First-principles data

Calculations on a single cobalt adatom on copper (110) subjected to 3% in-plane biaxial compression with r2SCAN+rVV10 (remark: this method missed its lab check on metal adatoms) yield an E_b of the adatom relative to the free atom (negative = bound) of -3.750 eV.
Calculations on the reaction O-Zr(C5H5)(NMe2)2* + O3 → O-Zr(C5H5)(NMe2)(NMeCH2-OOOH)* (oxidant's insertion; following O-H* + ZrCp(NMe2)3 → O-Zr(C5H5)(NMe2)2* + HNMe2; the grafted Zr is bonded to two O of the surface) on hydroxylated monoclinic ZrO2(-111), with 4.5 bridging OH per nm² (1.33 nm² cell) with transition-state theory on HSE06-D3(BJ)//r2SCAN+rVV10 (remark: not checked against measurements; a barrierless path may exist; a lower path may exist; a spin crossing wasn't calculated; an electron probably moves on adsorption; one determinant describes ozone poorly; other bonds change too; the surface has already gained unpaired spins) yield a log10 k (s⁻¹) for barrier crossing from the adsorbed state, 100 °C of -0.5, a log10 k (s⁻¹) for barrier crossing from the adsorbed state, 200 °C of 2.3, a log10 k (s⁻¹) for barrier crossing from the adsorbed state, 300 °C of 4.1 and a log10 k (s⁻¹) for barrier crossing from the adsorbed state, 400 °C of 5.4.
With r2SCAN with half a core hole, we obtain for an O atom (neighbours Ga at 1.88 Å (which has 4 O), In at 2.22 Å (6 O), In at 2.23 Å (6 O), In at 2.35 Å (6 O)) in non-crystalline In–Ga–Zn oxide with [In]:[Ga]:[Zn] = 3:2:1 (defect-free, quenched sample 1, 1 eV broadening, energy scale calibrated to ZnO's measured peak) (remark: such values missed their lab check; a learned potential made the glass) an O K-edge absorption threshold (taken at a cross-section of 0.25 Mb) of 532.02 eV, a centre of gravity of the oxygen K-edge X-ray absorption spectrum over 528–548 eV of 538.39 eV, an energy of the 1st of 2 peaks in the oxygen K-edge X-ray absorption spectrum of 534.4 eV and an energy of the 2nd of 2 maxima in the oxygen K-edge X-ray absorption spectrum of 538.5 eV.
Calculations on interstitial Cu atom in the vicinity of the a-Al2O3/a-InGaZnO4 interface (1.2 Å into the amorphous InGaZnO4 from interface 1, bonded to 4 O at charge +3, bonded to 3 O at charge +1) with HSE06 (remark: one site in one model; shallow levels aren't counted) yield a stable defect charge at E_F − E_V = 0, with E_V that of a-InGaZnO4 of 2 e and an equilibrium defect charge in the n-type limit, E_F = E_C of amorphous InGaZnO4 of 1 e.
With binary-encounter-Bethe (BEB) theory on G0W0 levels//ωB97X-D3(BJ), we obtain for gaseous Si(NHtBu)2 (name: bis(tert-butylamido)silicon) (remark: not checked against measurements) a total electron ionization cross section at 10 eV of 0.723 Å², a total electron ionization cross section at 12 eV of 1.85 Å², a total electron ionization cross section at 15 eV of 5.16 Å², a total electron ionization cross section at 20 eV of 12.5 Å², a total electron ionization cross section at 30 eV of 22.9 Å² and a total electron ionization cross section at 50 eV of 31.0 Å².
Calculations on the TS for gas-phase activation of H2O by Pt(CH3)2(CO) via oxidative addition to form PtH(CH3)2(OH)(CO) (singlet path) with ωB97X-D3(BJ) yield a breaking O–H bond length of 1.72 Å, an O–H Mayer BO (bond being broken) of 0.21, an incipient Pt–O bond distance of 2.08 Å, a MBO of the forming Pt–O bond of 0.61, an incipient Pt–H bond distance of 1.53 Å and a MBO of the forming Pt–H bond of 0.82.
With DD-PBE0 on HSE06 geometries, we obtain for Zr-site Al next to O-site N in ZrHfO4 (space group Pc, #7) (polar orthorhombic phase, Hf and Zr in alternate (001) planes, charge -1, spin 1/2, on the O site with 1 Hf and 2 Zr at a mean 2.11 Å, about C1 symmetry, nucleus: O with 1 Al at 2.01 Å, 1 Zr at 2.01 Å and 1 Hf at 2.12 Å, 2.64 Å from the atom with the most spin) a ¹⁷O isotropic hyperfine coupling constant of -7.34 MHz, an electron–nuclear dipolar coupling constant T for ¹⁷O (A∥ = A_iso + 2T) of -4.13 MHz, a ¹⁷O C_Q of -1.58 MHz and an integrated spin magnetization in the atom's Voronoi volume of 0.023 electrons.
Calculations on outward H diffusion at Ru(10-10) (the most weakly bound atom of an adsorbed layer of 10.1 H atoms/nm² (7 per cell), with the others left on the surface, from its most stable site 2.15 to 4.3 Å deep to that up to 2.15 Å deep) with RPBE on rescaled rev-vdW-DF2 geometries (remark: not checked against measurements; the saddle leads to a state with another adatom moved) yield an overall barrier height excluding zero-point energy of 0.71 eV.
Calculations on gaseous AlC19H38N3O in the saturated vapor over solid Al2(C17H32N3)2(OMe)2(Me)2 (C17H32N3 has SMILES CCN(CC)C(=NC1CCCCC1)[N-]C1CCCCC1) (molecular crystal, space group C2/c, 2 formula units per primitive cell) with r2SCAN-D4//rev-vdW-DF2 (remark: the same calculation in rev-vdW-DF2 missed its lab check on differences between like compounds; melting and decomposition are ignored; this method overstates metal-organics' vapor pressures, on average over tenfold) yield a mole fraction at T(P_vap = 1 Torr) of 0.84.
Calculations on an O atom (neighbours Ga at 1.81 Å (which has 4 O), Zn at 1.92 Å (4 O), Ga at 1.97 Å (3 O); 3.49 Å from the defect) at an O vacancy with one H 3.1 Å away (charge -1; as H on metal; the missing O was bonded to 3 Ga; the metals nearest to the vacant site are Ga at 1.6 Å, Ga at 2.3 Å, Ga at 2.6 Å, Ga at 3.0 Å and Zn at 3.2 Å) in non-crystalline In–Ga–Zn oxide with [In]:[Ga]:[Zn] = 1:4:1 with r2SCAN ΔSCF (remark: not checked against measurements; a learned potential made the glass; it may ionize in a larger cell; metals trap two of the electrons, and in HSE06 such forms are almost never as stable as charge +1; includes a lasting rearrangement of the glass; without the cell's charged background, about 0.2 eV higher per unit of positive charge) yield an O 1s binding energy relative to the average for oxygen in the defect-free film of -0.30 eV.
Calculations on Si-site La in orthorhombic NiSi (space group Pnma, #62) with RPBE on r2SCAN geometries (remark: not checked against measurements; may not be converged with the cell's size) yield a solution energy of La relative to bulk La and bulk Si of 2.31 eV.
With r2SCAN+rVV10, we obtain for the etch step *AlF + *N + HF(g) + HF(g) → *AlF-F + *N-H + HF(g) (HF splitting its H-F bond over AlF and N, with a second HF as the proton's relay) on AlN(0001) with 3/4 ML F, relative to top-layer Al (at a site with one N that starts bonded to Al at 1.91, Al at 1.93, Al at 1.94 and Al at 1.95 Å, 1.00 nm² cell) (remark: one edge is a state of the slab's back; the polar slab has an unscreened field) a pre-reaction highest occupied energy level of the slab with respect to vacuum of -8.38 eV and a lowest unoccupied level of the slab relative to the vacuum level before reaction of -4.91 eV.
With RPBE on r2SCAN geometries, we obtain for Ru-site Zr in cubic AlRu (space group Pm-3m, #221) (remark: not checked against measurements) a solution energy of Zr relative to bulk Zr and bulk Ru of 0.41 eV.
Calculations on one Pb atom on free-standing single-layer 1H-MoS2 with a lone substitutional Re on one Mo position (where it lands) with r2SCAN+rVV10 yield a QTAIM charge of Pb of 0.37 e and a minimum Pb–S distance of 2.63 Å.
Calculations on Hf on Ga's site next to Zn on Ga's site in beta-Ga2O3 (space group C2/m) (charge +1, spin 1/2, on the Ga site with 4 O at a mean 1.84 Å and the Ga site with 6 O at a mean 2.00 Å, about C1 symmetry, nucleus: O with 3 Ga at 1.87 to 2.03 Å, 2.38 Å from the atom with the most spin) with HSE06 yield a ¹⁷O isotropic hyperfine coupling constant of -56.7 MHz, an electron–nuclear dipolar coupling constant T for ¹⁷O (A∥ = A_iso + 2T) of -43.3 MHz, a ¹⁷O C_Q of 0.89 MHz, a η_EFG of 0.10, an integrated spin magnetization in the atom's Voronoi volume of 0.257 electrons and a s-orbital spin population in the atom's PAW sphere of 0.009 electrons.
With PBE0-D3(BJ)/SMD//B3LYP-D4, we obtain for the wet-etch step in which H3PO4 in water breaks the Ge-O bond of the GeO2 cluster model GeCl(OH)2-OGeH3 (3 further explicit waters, etchant at 1 mol/L, associative path) (remark: this method missed its lab check) a ΔG_PC relative to isolated reactants (T = 25 °C) of 14.6 kJ mol⁻¹.